Calculated properties

1. Amm2 La4O4Se3(100) on Fm-3m GeTe(100): r2SCAN+rVV10 with HSE06 band edges valence band step from GeTe to La4O4Se3 -1.80 eV, conduction band step from GeTe to La4O4Se3 0.151 eV
2. Fm-3m Li2Te(111)/I4/mmm La2O2Te(102) heterointerface, fit 4: r2SCAN+rVV10 with HSE06 band edges valence band step from La2O2Te to Li2Te -0.188 eV, conduction band step from La2O2Te to Li2Te 0.115 eV
3. P-4m2 InGaP2(112) [zincblende (110)]/Fd-3m Si(100) heterointerface, fit 4: r2SCAN+rVV10 with HSE06 band edges valence band step from Si to InGaP2 -0.472 eV, conduction band step from Si to InGaP2 0.193 eV
4. F-43m InP(110)/Pnma NdScO3(001) heterointerface: r2SCAN+rVV10 with HSE06 band edges (remark: 4f levels left out) valence band step from NdScO3 to InP 2.30 eV, conduction band step from NdScO3 to InP -2.43 eV